[HSE06 hybrid DFT] monoclinic BaCF (C2/m, #12), (010) slab, 8.7 Å film: computed band-gap energy = 4.1 eV
[DFT (PBEsol)] Ti₂Pd, (101) surface slab, about 12 Å thick: computed band-gap energy = 0.0 eV
[DFT (PBEsol)] tetragonal Ti₆CBi₂ (I4/mmm, #139): computed band-gap energy = 0.0 eV
[HSE06 hybrid DFT] ZrRuCoAl (Imm2): computed band-gap energy = 0.6 eV
[rSCAN] tetragonal CuAsO₄ (I4₁md, #109): computed band-gap energy = 0.0 eV
[HSE12] BaMgAu₂, (112̄0) surface slab, about 14 Å thick (on the ordered crystal's own axes), with Ag for the outermost Au: computed band-gap energy = 0.0 eV
[DFT-LDA] Ta2NbRu2Cu, (110) film, about 8 Å thick: computed band-gap energy = 0.0 eV
[r2SCAN meta-GGA] ZrRuSb (F-43m), (110) surface, 11.1 Å film: computed band-gap energy = 0.0 eV
[DFT-LDA] Cs2RbScF6 (Fm-3m), (110) surface, 9.9 Å film: computed band-gap energy = 5.6 eV
[sX-LDA] tetragonal K₄AgCl₅ (I4, #79): computed band-gap energy = 4.5 eV
[DFT-LDA] Pd2AgGa (P4/mmm), (110) surface, 8.2 Å film: computed band-gap energy = 0.0 eV
[PBE0+SOC] tetragonal In₂SiS (P4̄m2, #115): computed band-gap energy = 1.4 eV
[TPSSh] triclinic Mg₃BeCd₂Se₆ (P1, #1): computed band-gap energy = 2.7 eV
[PBEsol+DMFT] tetragonal BaRuIrGe₂ (I4̄m2, #119), (100) slab, 12.8 Å film: computed band-gap energy = 0.0 eV
[r2SCAN meta-GGA] hexagonal lithium borocarbide (P6̄m2, #187): computed band-gap energy = 0.0 eV
[HSE06+D3(BJ)] monoclinic SbSeO (C2, #5), 2D slab, 2 layers: computed band-gap energy = 2.2 eV